Q: What does HSE06 on r²SCAN geometries give for an O atom (bonded to 3 Ga; 3.89 Å from the defect) at an O vacancy (charge +2; the missing O was bonded to 4 Ga; nearest metals Ga at 2.1 Å, Ga at 2.2 Å, Ga at 2.3 Å, Ga at 2.5 Å and Ga at 3.4 Å) in Ga2O3 (amorphous) (remark: such values missed their lab check; a learned potential made the glass)?
A: The ¹⁷O quadrupole coupling C_Q (eQV_zz/h) is 4.63 MHz.

Task: estimate the r²SCAN with semicore states result for an O atom (bonded to 3 Ga at 1.85 to 1.96 Å) in a-GaZnO (Ga:Zn = 2:1) (defect-free, quenched sample 6) (remark: such values missed their lab check; a learned potential made the glass).
Answer: ¹⁷O quadrupole coupling C_Q (eQV_zz/h) 4.41 MHz